1. Ir atom inserted into amorphous Ta<sub>2</sub>O<sub>5</sub>, charge 0, mean over cells: r2SCAN+rVV10 on r2SCAN geometries (remark: not checked against measurements; a learned potential made the glass) barrier for 10 Å migration out of its deepest site 1.51 eV
2. zinc blende ZnO with Zr on 2.08% of the cation sites and compensating vacancies on 2.08% of the cation sites, stress-free, one quasi-random Zn46ZrO48 cell: r2SCAN+rVV10 effective coordination number of Zn 4.0, average bond length l<sub>av</sub> of Zn 1.964 Å, effective coordination number of Zr 3.9, average bond length l<sub>av</sub> of Zr 1.976 Å, effective coordination number of O 3.9, average bond length l<sub>av</sub> of O 1.965 Å
3. gas-phase dissociation MgCp2(OH2)⁻ (rearranged) → MgCp2⁻ + H2O: ωB97M-V//ωB97X-D3(BJ) (remark: not checked against measurements; more diffuse functions might bind the anion more) D(0 K) 0.68 eV
4. protolysis WOCl<sub>4</sub> + CH<sub>3</sub>C(O)OH → WO(CH<sub>3</sub>C(O)O)Cl<sub>3</sub> + HCl (gas phase): r2SCAN-D4//ωB97X-D3(BJ) (remark: the same calculation in ωB97M-V missed its lab check on activation energies) H(TS) − H(separated reactants) at 298 K on the singlet (S = 0) surface -16.6 kJ mol⁻¹
5. amorphous Ga-Zn oxide (Ga:Zn = 5:1), O atom (bonded to 3 Ga; 3.30 Å from the defect) at an O vacancy (charge +2; the missing O was bonded to 3 Ga; nearest metals Ga at 1.8 Å, Ga at 2.0 Å, Ga at 2.4 Å, Ga at 3.2 Å and Ga at 3.2 Å): HSE06 on r2SCAN geometries (remark: such values missed their lab check; a learned potential made the glass) electric quadrupole coupling constant C_Q of the O-17 nucleus 5.90 MHz
6. GaN, nickel on the gallium site (Ni<sub>Ga</sub>), charge -1, 2 unpaired electrons, no free-carrier scattering, 1e20 defects/cm³: r2SCAN + T-matrix and Boltzmann transport (remark: this method missed its lab check on dopants that give free carriers; the defect's scattering is probably a little low; leaves out scattering by the defect's spin or reorientation) mean phonon-defect scattering rate τ⁻¹ at 1 THz from the force-constant perturbation V<sub>K</sub> alone 0.19 ns⁻¹, mean phonon-defect scattering rate τ⁻¹ at 1.5 THz from the force-constant perturbation V<sub>K</sub> alone 1.1 ns⁻¹, mean phonon-defect scattering rate τ⁻¹ at 2 THz from the force-constant perturbation V<sub>K</sub> alone 4.3 ns⁻¹, mean phonon-defect scattering rate τ⁻¹ at 3 THz from the force-constant perturbation V<sub>K</sub> alone 45 ns⁻¹, mean phonon-defect scattering rate τ⁻¹ at 4 THz from the force-constant perturbation V<sub>K</sub> alone 65 ns⁻¹, mean phonon-defect scattering rate τ⁻¹ at 6 THz from the force-constant perturbation V<sub>K</sub> alone 37 ns⁻¹
7. protolytic elimination of HCl from BCl<sub>2</sub>OCH<sub>3</sub> + CH<sub>3</sub>OH to form BCl(OCH<sub>3</sub>)<sub>2</sub> in the gas phase: r2SCAN-D4//ωB97X-D3(BJ) (remark: the same calculation in ωB97M-V missed its lab check on activation energies) H(TS) − H(separated reactants) at 298 K on the singlet (S = 0) surface 9.0 kJ mol⁻¹
8. Cl/Cu(110) at a coverage of 8.4 atoms/nm², recoil ejection of Cl from the surface, kick along the outward normal to the Cl atom, which has 3 Cl-Cu bonds to the surface and lies 0.41 Å below the highest atom, 0.72 nm² cell at 0 K, one trajectory after a recoil of 3.584 eV: r2SCAN molecular dynamics pull-back force on Cl at 13.51 fs 1.62 eV/Å, pull-back force on Cl at 25.26 fs 1.69 eV/Å, pull-back force on Cl at 42.09 fs 1.28 eV/Å, pull-back force on Cl at 63.18 fs 0.85 eV/Å, pull-back force on Cl at 84.67 fs 0.54 eV/Å
9. Co_Mo with adjacent adsorbed H in monolayer 2H-MoS<sub>2</sub> without substrate: r2SCAN+rVV10 (remark: such values missed their lab check) (+1/+2) double donor level above the valence band -0.65 eV, (+1/+2) double donor level below the conduction band 2.42 eV, absolute (+2/+1) transition level (vacuum level = 0) -6.81 eV, (0/+1) donor level above the valence band 0.31 eV, donor ionization energy (0/+1) 1.46 eV, absolute (+1/0) transition level (vacuum level = 0) -5.85 eV
10. α-cristobalite SiO<sub>2</sub>(101) surface with a single-silanol density of 4.9 nm⁻², reaction O-Fe(iPr-amd)* + NH3 → O-Fe(NH2)* + HiPr-amd (co-reactant's ligand exchange; following O-H* + Fe(iPr-amd)2 → O-Fe(iPr-amd)* + HiPr-amd; the grafted Fe is bonded to one O and one OH of the surface; iPr-amd = N,N'-diisopropylacetamidinato), 1.63 nm² cell: transition-state theory on rev-vdW-DF2//r2SCAN+rVV10 (remark: r2SCAN+rVV10 missed its lab check on barriers; the products lie above the transition state) log10 of the number of barrier crossings per second per free site from the gas at 1 Torr, 100 °C 3.7, log10 of the number of barrier crossings per second per free site from the gas at 1 Torr, 200 °C 3.4, log10 of the number of barrier crossings per second per free site from the gas at 1 Torr, 300 °C 3.2, log10 of the number of barrier crossings per second per free site from the gas at 1 Torr, 400 °C 3.0, log10 of the surface reaction rate constant in s⁻¹, starting from the adsorbed state, at 100 °C 3.7, log10 of the surface reaction rate constant in s⁻¹, starting from the adsorbed state, at 200 °C 5.5
11. wurtzite AlN (P63mc), Si on Al's site next to Si on Al's site, charge 0, atom: Si with 3 N at 1.79 to 1.80 Å and 2 Al at 2.40 to 2.41 Å, part of the defect: r²SCAN net Bader charge on Si in the ground state 1.59 e
12. bare monoclinic HfO2(-111), band of the Si-O stretch of O bonded to two Hf and Si (mixed with the skeletal bend at Si bonded to three C and O; one mode per cell) at the reacting site after the step SiMe3Cl → SiMe3* + Cl*, 1.3 nm² cell: rev-vdW-DF2 (remark: not checked against measurements; the product may have lower forms) surface-normal component of the infrared intensity per cell 100 km/mol